Calculated properties

Q: What does PBE+U give for brunogeierite (GeFe2O4) (collinear AFM, moments changing sign from one (001) plane to the next)?
A: The net magnetic moment μ is 0.00 Bohr magnetons per atom.

Q: What does MACE-MPA-0 (machine-learned potential) give for La1 Nb2 O8 Sc1 (#82) (+3% [001] uniaxial strain)?
A: The volume is 13.2 Å^3/atom.

Q: What does PET-OMAD-S (machine-learned potential) give for In3 Sn1 (#65) (-1.5% (010) biaxial strain) (remark: doubtful: it relaxed to a cell whose proportions differ from the given one's by over 8%; without LO-TO splitting)?
A: The top zone-centre optical mode is 110 cm⁻¹.

Q: What does DFT (r2SCAN) give for Ir1 O4 W1 (#113)?
A: The ΔEf is -1.49 eV per atom.